monoclinic InZnAgSe<sub>3</sub> (Cm, No. 8) by strained cells' stresses (r2SCAN+rVV10) → P-wave modulus (AMSET input) 81 GPa